Simulation summary

* Li5AgCu4 (space group Cmmm): DFT (r2SCAN) (remark: doubtful: the cell and its end members may not have kept one structure) mixing energy relative to Ag3Cu2 and Li3Cu2 in the I4/mmm structure -55.87 meV per atom